DFT results

When cubic Al2FeMn (space group Fm-3m, #225) is calculated with r2SCAN meta-GGA, the volume per atom is 13.2 Å3/atom.
We ran r2SCAN meta-GGA on trigonal CaIrO6Pt (space group P312, #149) and found that its volume per atom is 12.9 Å3/atom.
When orthorhombic AlGa2NP2 (space group Imm2, #44) is calculated with r2SCAN meta-GGA, the lowest zone-centre optic mode frequency (negative when imaginary) is 93.36 1/cm, the direction-averaged lattice contribution to the thermal conductivity at 300 K is 31.07 W/m·K and the average lattice thermal conductivity of the isotopically pure crystal at 300 K is 31.83 W/m·K.
When NaCl-type tin arsenide is calculated with DFT-LDA, the volume per atom is 22.8 Å3/atom.
When cubic BiCuSn (space group F-43m, #216) (external pressure of 3 GPa) is calculated with HSE06 hybrid DFT (remark: without LO-TO splitting), the highest-frequency Γ mode without LO–TO splitting is 120 1/cm.
When rhombohedral MoS8Te3 (space group R-3m, #166) is calculated with vdW-DF-cx, the magnetization M is 0.00 Bohr magnetons per atom.
We ran r2SCAN meta-GGA on tetragonal C2GeSi (space group P-4m2, #115) ((001)-plane biaxial strain: +2%) and found that its volume per atom is 11.4 Å3/atom.
When tetragonal Pt5Zn (space group P4/mmm, #123) is calculated with PET-OMat-S (machine-learned potential), the lowest zone-centre optic mode frequency (negative when imaginary) is 47.97 1/cm.